first intermediate in the aqueous cleavage of the Si-Si bond of SiF2-Si on an edge of a ten-atom cage cut from silicon and capped with H, as on a (100) face (a cluster model of silicon) by HF2⁻, 3 further explicit waters, etchant at 1 mol/L, associative path; at this point: adduct by B3LYP-D4/C-PCM → internuclear distance of the scissile Si–Si bond to the leaving group 2.362 angstrom
In-Ga-Zn oxide (amorphous, 4:1:1 metal atomic ratio), O atom (bonded to 4 In; 2.69 Å from the defect) at an O vacancy (charge +2; the missing O was bonded to 4 In; nearest metals In at 2.3 Å, In at 2.3 Å, In at 2.5 Å, In at 2.6 Å and Ga at 3.7 Å) by r2SCAN (remark: not checked against measurements; a learned potential made the glass; without the cell's charged background, about 0.2 eV higher per unit of positive charge; with the core hole its sign may differ) → ΔEB(O 1s, initial state) with respect to the pristine-film O average 0.13 eV, ΔEB(O 1s, initial state) with respect to the same site in the defect-free cell 0.56 eV
Al3Li (Pm-3m), lithium self-interstitial, in an open site, not as a dumbbell, lowest such form found by r2SCAN → defect relaxation volume (108-site supercell) 26.4 Å3, Bader charge of the Li interstitial 0.74 e
fluorite-type cobalt disilicide (Fm-3m), palladium at the cobalt position by RPBE (remark: not checked against measurements) → relaxation volume ΔV_rel 8.6 Å3, strain derivative of the formation energy under tensile biaxial strain in the (001) plane -69 meV/%, dE_f/dε (uniaxial stress ∥ [100], tensile ε > 0) -21 meV/%
clean Ru(0001) surface, reaction [C2H3O2]* + HfCp(OMe)3 → OMe* + [C2H3O2]Hf(C5H5)(OMe)2* (HfCp(OMe)3 = (cyclopentadienyl)trimethoxohafnium) at a full inhibitor layer of acetic acid (bound by AcOH → C2H3O2* + ½ H2; 7.6 per nm²), less one molecule per cell,, 1.57 nm² cell by optB88-vdW//r²SCAN+rVV10 (remark: not checked against measurements; from a constrained structure, not a true saddle) → apparent barrier (transition state vs. separated reactants) 0.11 eV, activation energy Ea referenced to the adsorbed state 1.07 eV
YF3 (bulk) (Pnma), etch reaction YF3(s) + 2 HCl(g) → YFCl2(g) + 2 HF(g) by ωB97M-V//r²SCAN+rVV10 (remark: only r2SCAN+rVV10 has a lab check's verdict) → overall reaction energy per atom removed 4.85 eV
amorphous HfO2 sandwiched between Ti3AlC(001) electrodes, added Al atom (bonded to 1 O at 1.87 Å, 1 C at 2.07 Å and 1 Al at 2.83 Å; in the electrode's outer plane) at Al on Ti's site (in the electrode's outer plane) in a stack by r2SCAN (remark: one small model of the interface; the stack's own moments are left out) → Bader charge on Al in the ground state 1.44 e
van der Waals heterostructure of monolayer HfS2 on polar monolayer Ga2S3 (α-In2Se3 structure), 1×1 on 1×1 cells, the polar layer strained to fit, the polar layer's dipole away from HfS2, which lies on its sixfold side by r²SCAN+rVV10 (remark: not checked against measurements) → VB edge position at Γ relative to E_vac on the upper side -6.734 eV, fraction of the VBM state localized on layer 1 from the bottom 0.00 %, fraction of the VBM state localized on layer 2 from the bottom 100 %, CB edge position (M point) vs. top vacuum level -5.174 eV, fraction of the CBM probability density in layer 1 from the bottom 18 %, fraction of the CBM probability density in layer 2 from the bottom 82 %
InGaZnO4 (amorphous, low density, 5.24 g/cm³), Zn atom (bonded to 4 O; 3.25 Å from the defect) at interstitial H (charge -1; as a hydroxyl; nearest metals Zn at 2.7 Å, In at 2.8 Å, Ga at 2.8 Å, In at 3.0 Å and Zn at 3.1 Å) by HSE06 on r²SCAN geometries (remark: such values missed their lab check; a learned potential made the glass; metals trap two of the electrons, and in HSE06 such forms are almost never as stable as charge +1; includes a lasting rearrangement of the glass; the sign means little, as η is near 1) → ⁶⁷Zn quadrupolar coupling constant C_Q -11.5 MHz
zinc blende Al0.67Sc0.33N with Gd on 2.08% of the cation sites, stress-free, one quasi-random Al31Sc16GdN48 cell by HSE06 on r²SCAN+rVV10 geometries (remark: this method missed its lab check; 4f levels left out) → calculated energy band gap (counting any defect levels) 3.83 eV
bare NiSi(010), in the setting Pnma, whose b is the shortest axis, surface Ni atom (bonded to 5 Si, and to C and Al of the adsorbate; 0.2 Å above the adsorbate-free surface's top heavy atom) beside intact adsorbed AlMe3, coverage 0.89 per nm² by r²SCAN+rVV10 (remark: the thin slab distorts; the surface is metastable, as it has a lower form; at best metastable, as a reacted form is lower) → minimum bond distance r_min(Ni–Si) 2.33 angstrom, longest Ni–Si bond length 2.59 angstrom, Ni(surface)-C(adsorbate) bond distance 2.15 angstrom, Ni(surface)-Al(adsorbate) bond distance 2.40 angstrom
reaction Al(CH3CH(CH2)CH3)2(dmap)* → Al(CH3CH(CH2)CH3)2* + dmap* on Al/Ni-terminated NiAl(110), dmap: 1-dimethylamino-2-propoxide by rev-vdW-DF2 (remark: this method missed its lab check; only an estimate, as no saddle converged) → forward activation barrier from the adsorbed reactant 0.84 eV, apparent activation energy relative to the gas-phase reactant -1.00 eV
In-Ga-O in the amorphous phase (In:Ga at. ratio 1:5), O atom (bonded to 2 In and 2 Ga at 1.94 to 2.41 Å), defect-free, quenched sample 1 by r2SCAN (remark: such values missed their lab check; a learned potential made the glass) → oxygen-17 quadrupolar coupling C_Q -1.52 MHz, quadrupole asymmetry parameter η 0.85
gaseous GaFI2, name: fluorodiiodogallium by CCSD(T)//ωB97X-D3(BJ) → vertical ionisation energy (VIE) 10.03 eV
Si dangling bond (backed by two Si and one O) near the interface of SiO2 on Si(001) under 1.5% biaxial compression, 0.8 Å into the Si from interface 2 by HSE06 (remark: one site in one model; this method missed its lab check) → 29Si isotropic hyperfine interaction at the main spin-bearing atom, charge state 0 -463.4 MHz
gas-phase reaction SnH3Br → SnH2Br + H by ωB97M-V//PBE0-D3(BJ) → BDE at 298 K 308.1 kJ mol⁻¹, reaction Gibbs free energy at 298 K and 1 bar 271 kJ mol⁻¹, reaction Gibbs free energy at 500 K and 1 bar 245 kJ mol⁻¹, reaction Gibbs free energy at 700 K and 1 bar 219 kJ mol⁻¹
amorphous In-Ga-Zn oxide (In:Ga:Zn = 1:3:6), O atom (bonded to 2 In and 1 Zn; to 1 In, 1 Ga and 1 Zn without the defect; 2.67 Å from the defect) at an O vacancy holding two H (charge 0; as two H on metals; the missing O was bonded to 1 Ga and 3 Zn; nearest metals Zn at 2.0 Å, Zn at 2.1 Å, Ga at 2.6 Å, Zn at 2.8 Å and Zn at 3.3 Å) by r2SCAN (remark: not checked against measurements; a learned potential made the glass; with the core hole its sign may differ) → ΔEB(O 1s, initial state) with respect to the pristine-film O average -0.46 eV, ΔEB(O 1s, initial state) with respect to the same site in the defect-free cell -0.68 eV
cleavage of iodine from surface-bound MoI4, with MoI3 and I both staying adsorbed, on Mo3Si(110) terminated by silicon by r²SCAN+rVV10//rev-vdW-DF2 (remark: this method puts whole depositions too far uphill) → reaction energy at infinite separation of the adsorbed species -0.88 eV
C2H5(ads) on Ni(111), 0.85 nm² cell by RPBE//rev-vdW-DF2 (remark: not checked against measurements) → average formation energy per adsorbate at a coverage of 8.3 nm⁻², relative to gas-phase CH4 and H2 2.67 eV
clean (-111) surface of monoclinic HfO2, ordered monolayer of the phosphonic acid C11H25O4P (R-PO(OH)2 → RPO3H* + H*, R = 11-hydroxyundecyl, H* on a surface anion), 4.58 molecules per nm², 2 per cell by rev-vdW-DF2 (remark: this kind of calculation missed its lab check; a proton has passed between the heads, so the equation gives their average form) → d_SAM (top uncoated-surface atom to top adsorbate atom, excl. H) 14.7 angstrom
surface reaction MoO2Br2(a) → MoO2Br(a) + Br(a) on the Si termination of hexagonal MoSi2(10-11) by rev-vdW-DF2 (remark: this method missed its lab check) → forward activation barrier from the adsorbed reactant 0.05 eV, apparent activation energy relative to the gas-phase reactant -3.36 eV
reaction CH3C(CH2)CH2* → tmm* + H* on Si-terminated tetragonal WSi2(112), tmm: trimethylenemethane by rev-vdW-DF2 (remark: this method missed its lab check) → forward activation barrier from the adsorbed reactant 1.02 eV
adsorbed atomic H on (111)-oriented rhodium precovered with 1.9 × 10¹⁴ EtCp ligands/cm², 1.57 nm² cell by optB88-vdW//rev-vdW-DF2 (remark: the same calculation in rev-vdW-DF2 missed its lab check on clean surfaces; the clean surface's cell may differ in width) → adsorption energy relative to that on the clean surface (positive = destabilized) 0.03 eV
pristine (100) surface of TiN, reaction [C4H10N]* + MoO2Cl2 → Cl* + [C4H10N]MoO2Cl* at a full inhibitor layer of butylamine (bound by BuNH2 → C4H10N* + ½ H2; 5.6 per nm²), 1.78 nm² cell by r²SCAN+rVV10 (remark: not checked against measurements) → reaction energy with the products still adsorbed, referenced to the separated reactants -3.79 eV, ΔEr for non-interacting reactants going to non-interacting products 0.25 eV
In-Zn-O in the amorphous phase (In:Zn at. ratio 1:1), O atom (bonded to 3 In and 1 Zn; 3.22 Å from the defect) at an O vacancy (charge +2; the missing O was bonded to 3 In and 1 Zn; nearest metals Zn at 2.1 Å, In at 2.4 Å, In at 2.6 Å, In at 2.7 Å and Zn at 2.8 Å) by r2SCAN (remark: such values missed their lab check; a learned potential made the glass) → oxygen-17 quadrupolar coupling C_Q -2.13 MHz, quadrupole asymmetry parameter η 0.76
FSG dielectric (SiOF) with [F] = 7 at.% (Si36F8O68), one triplet O2 molecule, at one cell's lowest site, centred 3.02 Å from the nearest atom of the undisturbed glass, closest contact O to F 3.02 Å by r²SCAN on r²SCAN+rVV10 geometries (remark: not checked against measurements; the glass is a bond-switching model; the search can miss sites where the gas takes an electron or reacts) → incorporation energy E_inc (free-gas reference, negative means bound) -0.10 eV
gaseous CF3OCHF2, name: difluoromethyl trifluoromethyl ether by ωB97M-V//ωB97X-D3(BJ) → O 2p AO contribution to the ionized MO (vertical ionization) 65 %, F 2p AO contribution to the ionized MO (vertical ionization) 29 %, r.m.s. radius of the orbital that loses an electron on vertical ionisation 1.4 angstrom
two-atom system of uncharged As and Ir in free space, lowest electronic state found, the interaction energy over the bare nuclei's repulsion by scalar-relativistic r²SCAN (remark: not checked against measurements) → screening function at an interatomic distance of 0.35 Å 0.0834, screening function at an interatomic distance of 0.4 Å 0.0652, screening function at an interatomic distance of 0.45 Å 0.0517, screening function at an interatomic distance of 0.5 Å 0.0412, screening function at an interatomic distance of 0.6 Å 0.0258, screening function at an interatomic distance of 0.7 Å 0.0167
CCH2CH2CCCH2CHC(a) → CCH2CH2C(a) + CCH2CHC(a) on oxygen-precovered iridium (211) at 3.7 O nm⁻², 1.09 nm² cell by rev-vdW-DF2 (remark: this method missed its lab check on clean surfaces' barriers; the layer rearranges into a higher form than its reference, and a lower one may exist) → forward activation barrier from the adsorbed reactant 0.91 eV
gas-phase DEA pathway of Rh(SiH3)(CO)4 with Rh(CO)4⁻ as the ionic fragment and SiH3 as the neutral fragment by r²SCAN-D4//ωB97X-D3(BJ) (remark: not checked against measurements) → thermodynamic energy threshold E_thr at 0 K -0.37 eV
Hf0.5Zr0.5O2 (polar orthorhombic, No. 29) doped with Gd and Ta on 12.5% and 12.5% of the cation sites respectively, stress-free, one quasi-random Hf12Zr12Gd4Ta4O64 cell, single domain, axis 1 the long one and 3 along the polarization as counted from fluorite by r²SCAN+rVV10 (remark: not checked against measurements) → stress-form piezoelectric constant (e33) -1.87 C/m², stress-form piezoelectric constant (e31) -2.05 C/m², stress-form piezoelectric constant (e32) -1.82 C/m², stress-form piezoelectric constant (e15) -0.29 C/m², stress-form piezoelectric constant (e24) 0.75 C/m²
Ge (Fd-3m), Te on Ge's site at the intrinsic stacking fault on (111), charge 0 by r²SCAN (VASP) (remark: the charge may not stay on the guest) → Bader charge of Te at the site nearest the fault plane -0.2 e, closest tellurium–germanium contact at the position nearest the plane of the fault 2.751 angstrom, distance of the Te atom from its nominal position when occupying the site nearest the fault plane 0.02 angstrom, Q_Bader(Te), far from the fault -0.2 e, distance from Te to its nearest Ge neighbor in the bulk-like region far from the fault 2.748 angstrom, off-site shift Δr(Te) at a site remote from the fault 0.01 angstrom